First-principles data

orthorhombic W4VSi10 in Fmmm, (010) slab, 7.8 Å film by rev-vdW-DF2 → density of states within about 0.2 eV of the Fermi level 0.641 states/eV per atom
tetragonal ScBa2O4 in I4/mmm, (100) slab, 10.3 Å film by DFT (r2SCAN) → density of states within about 0.2 eV of the Fermi level 1.101 states/eV per atom
monoclinic NiPd3Se8 in C2/m, nanosheet, 2 layers by r²SCAN+D3(BJ) → density of states within about 0.2 eV of the Fermi level 0.410 states/eV per atom
cubic Bi3Ba in Pm-3m, (111) slab, 8.8 Å film by HISS (remark: doubtful) → density of states within about 0.2 eV of the Fermi level 0.508 states/eV per atom